| Crystal | Case | Functional | Remark | Result |
|---|---|---|---|---|
| amorphous Al2O3 with 7.2 OH per nm² | reaction O-H* + WCl5 → O-WCl4* + HCl at a full inhibitor layer of bis(dimethylamino)dimethylsilane (bound by SiMe2(NMe2)2 + H* → SiC4H12N* + C2H7N; 1.8 per nm²), 1.11 nm² cell | optB88-vdW//r²SCAN+rVV10 | not checked against measurements; one patch of a glass that a learned potential made; the slab has a lower form; the top may be a constrained point on the way into the layer | transition-state energy relative to the separated reactants -0.48 eV; transition-state energy difference between the inhibited and uninhibited surfaces (inhibited − uninhibited, each at its best site) 0.92 eV |
| monoclinic HfO₂(001) (aminated, bridging NH₂: 3.8 nm⁻², bridging OH: 3.8 nm⁻²) | reaction MoO2Cl2 → MoO2Cl(H)* + Cl* (addition of the surface's O-H to its oxo ligand, with what it took from the surface in brackets, in which further bonds part too), 1.06 nm² cell | ωB97M-V//r²SCAN+rVV10 | r2SCAN+rVV10 missed its lab check on barriers; a lower path may exist; the saddle may be that of another motion; the slab has a lower form | Ea from the adsorbed state 1.33 eV; transition-state energy relative to the separated reactants -0.67 eV |
| clean TiN (100) facet | reaction [C4H7O]* + Mo(PhEt)2 → [C4H7O]Mo(PhEt)* + PhEt (Mo(PhEt)2 = bis(ethylbenzene)molybdenum) at a full inhibitor layer of butanal (bound by butanal → C4H7O* + ½ H2; 5.6 per nm²), less one molecule per cell,, 1.78 nm² cell | r²SCAN+rVV10 | not checked against measurements; from a constrained structure, not a true saddle; the true top may be higher | transition-state energy relative to the separated reactants 0.53 eV |
| bare W(110) | reaction [C6H5N]H* + SiH3(NiPr2) → [C6H5N]SiH3* + HNiPr2 (SiH3(NiPr2) = (diisopropylamino)silane) at a full inhibitor layer of aniline (bound by aniline → C6H6N* + ½ H2; 2.7 per nm²), 1.48 nm² cell | r²SCAN+rVV10 | an unconfirmed saddle; other bonds change too | shorter active H-N distance in the transition state 1.28 Å; longer reacting H–N bond distance at the saddle point 1.38 Å; shorter active Si-N distance in the transition state 1.78 Å; longer reacting Si–N bond distance at the saddle point 1.94 Å |
| Si(100)-(2×1), with one H on each dimer atom | bis(acetylacetonato)dioxomolybdenum adsorbed, 2.36 nm² cell | transition-state theory on HSE06-D3(BJ)//r²SCAN+rVV10 | not checked against measurements | Arrhenius parameter Ea of molecular desorption at 250 °C 0.92 eV; log10[k_des,mol (s⁻¹)] at 150 °C 6.9; log10[k_des,mol (s⁻¹)] at 250 °C 9.0; log10[k_des,mol (s⁻¹)] at 350 °C 10.4; log10[k_des,mol (s⁻¹)] at 450 °C 11.4 |
| clean Co(0001) vs. amorphous SiO₂ with 4.1 OH/nm² | initial uptake of Co(CO)3(NO) with no inhibitor, precursor at 10 Pa | transition-state theory on r²SCAN+rVV10 (no better than guessing on published processes) | this method missed its lab check on sticking probabilities; first steps on ideal surfaces, not a film's selectivity; one patch of a glass that a learned potential made; the slab has a lower form; this approach missed its lab check on selectivity; uptake on Co(0001) may be too high | log10 of the uptake rate ratio of Co(0001) to SiO₂ at 150 °C 14.7; log10 of the uptake rate ratio of Co(0001) to SiO₂ at 250 °C 12.6; log10 of the uptake rate ratio of Co(0001) to SiO₂ at 350 °C 11.0 |
| amorphous WO₃ surface bearing 4.1 OH groups per square nanometer, a model of the native oxide on W metal | reaction O-[C6H11]* + MoO2Cl2 → O-MoOCl2(O[C6H11])* at a full inhibitor layer of 3-hexyne (bound by hexyne + H* → C6H11*; 2.7 per nm²), less one molecule per cell,, 1.46 nm² cell, gas at 10 Pa | transition-state theory on r²SCAN+rVV10 | not checked against measurements; one patch of a glass that a learned potential made; with estimated vibrations | lg(A/s⁻¹) for the forward reaction of the adsorbed reactant, T = 400 °C 12.0; log10 of the first-order rate constant for reaction of the adsorbed species, in s⁻¹, at 400 °C -1.5 |
| bare Cu(111) | reaction [C6H5O]* + HfCl4 → Cl* + [C6H5O]HfCl3 at a full inhibitor layer of phenol (bound by phenol → C6H5O* + ½ H2; 4.7 per nm²), 1.48 nm² cell, gas at 10 Pa | transition-state theory on rev-vdW-DF2//r²SCAN+rVV10 | not checked against measurements; a lower path may exist; from a constrained structure, not a true saddle; the top may be a constrained point on the way into the layer; with estimated vibrations | Arrhenius Ea of the reaction from the adsorbed state at 250 °C 1.11 eV; log10 of the first-order rate constant for reaction of the adsorbed species, in s⁻¹, at 250 °C 2.4; log10 of the rate constant of the reverse reaction in s⁻¹ at 250 °C -4.0; log10 of the probability of reaction per gas-surface collision at 250 °C -11.8 |
| hydroxylated m-ZrO₂(1̄11) with 4.5 bridging OH/nm² | reaction O-H* + Zr(NMe2)4 → O-Zr(NMe2)3* + HNMe2 (Zr(NMe2)4 = tetrakis(dimethylamido)zirconium) at a full inhibitor layer of acetylacetone (enol) (bound by Hacac + OH* → C5H7O2* + H2O; 3.0 per nm²), 1.33 nm² cell, gas at 10 Pa | transition-state theory on optB88-vdW//r²SCAN+rVV10 | not checked against measurements; the inhibitors move aside, over an unknown barrier; with estimated vibrations | log10(net TOF / s⁻¹) at 150 °C, without competing reactions -31.7; log10(net TOF / s⁻¹) at 250 °C, without competing reactions -27.1; log10(net TOF / s⁻¹) at 350 °C, without competing reactions -23.9 |
| amorphous MoO3 with 4.1 OH per nm² (a model of molybdenum's native oxide) | reaction Ru(tmm)(CO)3 → Ru(tmm)(CO)2* + CO (Ru(tmm)(CO)3 = tricarbonyl(trimethylenemethane)ruthenium) at a full inhibitor layer of bis(dimethylamino)dimethylsilane (bound by SiMe2(NMe2)2 + H* → SiC4H12N* + C2H7N; 2.0 per nm²), less one molecule per cell,, 1.46 nm² cell | HSE06-D3(BJ)//r²SCAN+rVV10 | not checked against measurements; one patch of a glass that a learned potential made | ΔE, separated reactants → adsorbed products 0.66 eV; ΔEr for non-interacting reactants going to non-interacting products 0.85 eV |
| SiO₂(101) (α-cristobalite, 4.9 Si-H/nm²) | reaction Si-H* + RuCp2 → Si-Ru(C5H5)* + CpH (RuCp2 = bis(cyclopentadienyl)ruthenium), 1.63 nm² cell | HSE06-D3(BJ)//r²SCAN+rVV10 | not checked against measurements | ΔE, separated reactants → adsorbed products 1.74 eV; ΔEr for non-interacting reactants going to non-interacting products 2.40 eV; product desorption energy 0.66 eV |
| bare Si-Co-Si-terminated CoSi₂(111) surface | HfCl4 adsorbed on a full inhibitor layer of butanethiol (bound by BuSH → C4H9S* + H*; 3.6 per nm²), less one molecule per cell,, 1.10 nm² cell, gas at 10 Pa | transition-state theory on r²SCAN+rVV10 | not checked against measurements; with estimated vibrations | base-10 logarithm of the equilibrium fractional coverage of the intact adsorbate at 250 °C, without reactions -7.2 |
| bare Ru(0001) | reaction Hf(NMe2)4 → C8H23HfN4* + H* (by C-H scission; Hf(NMe2)4 = tetrakis(dimethylamido)hafnium) at a full inhibitor layer of diethyl disulfide (bound by Et2S2 → 2 C2H5S*; 2.5 per nm²), 1.57 nm² cell | r²SCAN+rVV10 | the inhibitors move aside, over an unknown barrier | interatomic distance between the reacting carbon and hydrogen atoms at the transition state 1.82 Å; interatomic distance between the reacting hydrogen and ruthenium atoms at the transition state 1.73 Å; interatomic distance between the reacting carbon and ruthenium atoms at the transition state 2.66 Å |
| clean (110) surface of tantalum | inhibitor layer of butanethiol (bound by BuSH → C4H9S* + ½ H2), 1.23 nm² cell | rev-vdW-DF2//r²SCAN+rVV10 | r2SCAN+rVV10 missed its lab check on layers' densities and losses | differential adsorption reaction energy per molecule, 0 → 0.8 molecules/nm² (negative = exothermic) -3.24 eV |
| model Ru native oxide: disordered RuO₂ overlayer on Ru(0001), 3.8 OH per nm² | reaction O-H* + Ru(EtCp)2 → O-Ru(EtCp)* + EtCpH (Ru(EtCp)2 = bis(ethylcyclopentadienyl)ruthenium) at a full inhibitor layer of acetic acid (bound by AcOH + OH* → C2H3O2* + H2O; 3.8 per nm²), less one molecule per cell,, 1.57 nm² cell | rev-vdW-DF2//r²SCAN+rVV10 | not checked against measurements; its electronic state is in doubt; one patch of a glass that a learned potential made; the reference layer relaxed to a lower form | transition-state energy relative to the separated reactants 1.36 eV; Ea from the adsorbed state 2.13 eV; transition-state energy difference between the inhibited and uninhibited surfaces (inhibited − uninhibited, each at its best site) 0.90 eV; ΔE, separated reactants → adsorbed products 0.44 eV; ΔEr for non-interacting reactants going to non-interacting products 1.37 eV |
| bare Co(0001) | reaction HfCp2Cl2 → C10H9Cl2Hf* + H* (by C-H scission; HfCp2Cl2 = dichlorobis(cyclopentadienyl)hafnium), 0.84 nm² cell | rev-vdW-DF2//r²SCAN+rVV10 | r2SCAN+rVV10 missed its lab check on barriers; crowded by its periodic images; the adsorbed molecule has a nearly broken bond | Ea from the adsorbed state 0.90 eV |